a (11-20)-oriented trigonal InAl2BP4 surface (P3m1, no. 156) (slab thickness = 7.5 Å) was studied in PBEsol+D3, where its ionization energy equals 5.30 eV. Within LDA, a two-dimensional crystal of tetragonal LaOBiS2 (P4/nmm, no. 129) (2-layer-thick film) is found to have an ionization energy of 5.39 eV. Within PBE, a (11-20)-oriented trigonal MgCdZn2S4 surface (P3m1, no. 156) (slab thickness = 5.9 Å) is found to have an ionization energy of 6.21 eV. Within PBE, the (11-20) surface of In3P2As (P3m1) (8.5 Å film) is found to have an ionization energy of 5.12 eV.